DFT results

At the PET-OMat-S (machine-learned potential) level, SrMn2N3 (space group Cmcm) shows a frequency of the lowest Γ-point optical mode (negative values denote imaginary frequencies) of -57.66 cm^-1. According to HSE12s, tetragonal Hf2ZrN (space group P4/nmm, tetragonal) has a frequency of the lowest Γ-point optical mode (negative values denote imaginary frequencies) of 69.42 cm^-1. At the PET-OMat-S (machine-learned potential) level, orthorhombic Fe3Sr2O5 (space group Cmmm, orthorhombic) shows a Voigt–Reuss–Hill shear modulus of 41.44 GPa, a VRH Young's modulus of 107.6 GPa, a polycrystalline Poisson's ratio ν (Hill average) of 0.298, a longitudinal acoustic velocity (polycrystalline average) of 5.447 km/s, a transverse sound velocity vt of the polycrystalline aggregate of 2.923 km/s and a ΘD (elastic) of 398.8 K. As measured, unstrained Ni (Fm-3m) has a saturation moment per atom of 0.62 μB (ground state). According to DFT-PBEsol, hcp Ni (space group P63/mmc, hexagonal) (-3% biaxial strain parallel to (10-10)) has a total magnetic moment per atom of 0.59 μB/atom. At the DFT-r2SCAN level, triclinic Li2Pt2La4In7Mg (space group P1, triclinic) (ε_biax = -1.5% in the (001) plane, all other strains zero) shows a N(E) within ~0.4 eV of EF of 0.583 states/eV per atom, an E(ε) − E(0) of 5.099 meV/atom and a ⟨σ∥⟩ (tension positive) of -2.357 GPa. According to MACE-MPA-0 (machine-learned potential), tetragonal InLuCs2I6 (space group P4/mmm, tetragonal) has a Voigt–Reuss–Hill shear modulus of 6.74 GPa, a VRH Young's modulus of 16.39 GPa, an elastic stiffness c11 of 29.41 GPa, an elastic stiffness c12 of -1.15 GPa, an elastic stiffness c13 of 1.24 GPa and an elastic stiffness c33 of 25.12 GPa. According to CHGNet 0.3.0 (machine-learned potential), trigonal TaVSiC3 (space group P3m1, trigonal) (uniaxial strain ∥ [1-100]: +1%, transverse dimensions constant) has an E(ε) − E(0) of 0.607 meV/atom and a σ_uniaxial (tensile > 0) of 1.706 GPa. According to B3LYP, orthorhombic NaTe (space group Pbam, orthorhombic) has a calculated VBM–CBM gap of 1.21 eV. At the DFT-r2SCAN level, rhombohedral Al6GaP6Sb (space group R3m, rhombohedral) shows a cell length a of 3.933 Å, a c-axis lattice parameter of 67.73 Å, a density ρ of 2.961 g/cm3 and a mean nearest-neighbour distance of 2.384 Å. At the HSE06@PBE level, rhombohedral Ag6AsPS6 (space group R3, rhombohedral) (pressure: 1.5 GPa) shows a calculated lowest direct bandgap of 2.489 eV. According to SevenNet-l3i5 (machine-learned potential), orthorhombic Al4CoPt2Ag (space group Cmmm, orthorhombic) (remark: doubtful: it relaxed to a cell whose proportions differ from the given one's by over 8%) has an average volume per atom of 14.4 A^3/atom. At the DFT-HSE06 level, cubic Cu3Co (space group Pm-3m, cubic) shows a total magnetic moment per atom of 0.50 μB/atom. According to HISS, Cs2Na2Mg4Sb3As (space group I4mm) has a bulk modulus B0 of 19 GPa. According to PET-OMat-S (machine-learned potential), tetragonal Pb7CdBa2 (space group P-4m2, tetragonal) has a heat of formation of -0.26 eV/atom. At the DFT (LDA) level, hexagonal Ni7Mo (space group P-6m2, hexagonal) (-1% biaxial strain parallel to (0001)) shows a N(E) within ~0.2 eV of EF of 1.080 states/eV per atom, an E(ε) − E(0) of 3.472 meV/atom and a ⟨σ∥⟩ (tension positive) of -5.310 GPa. According to rMS-RPBEl, tetragonal Co4Cr (space group I4/m, tetragonal) (remark: doubtful) has a total magnetic moment per atom of 1.03 μB/atom. At the DFT (LDA) level, monoclinic Ru2LiNaO6 (space group C2, monoclinic) shows a N(E) within ~0.2 eV of EF of 0.404 states/eV per atom. According to MACE-MPA-0 (machine-learned potential), orthorhombic ZnIn2N (space group Cmcm, orthorhombic) (+3% uniaxial strain parallel to [100]) has an average volume per atom of 17.7 A^3/atom. According to DFT-PBEsol, rhombohedral Sc4HgAs4Se (space group R3m, rhombohedral) has a calculated lowest direct bandgap of 1.320 eV. According to DFT-HSE06, rhombohedral ZnAg2IrSc4 (space group R-3m, rhombohedral) (pressure: 4 GPa) has a N(E) within ~0.2 eV of EF of 0.529 states/eV per atom. At the PET-OMat-S (machine-learned potential) level, rhombohedral Sc4C3P (space group R-3m, rhombohedral) (remark: without LO-TO splitting) shows a highest-frequency Γ mode without LO–TO splitting of 518 cm^-1. According to LC-ωPBE, wolframite-type MnMoO4 (space group P2/c) (-2.25% biaxial strain in the (001) plane) has a total magnetic moment per atom of 0.83 μB/atom. According to DFT-HSE06, tetragonal AlZn7Na2 (space group P-4m2, tetragonal) has a calculated VBM–CBM gap of 0.00 eV. At the PET-MAD-S 1.6 (machine-learned potential) level, rhombohedral CaSiCl6 (space group R-3, rhombohedral) shows a heat of formation of -1.71 eV/atom.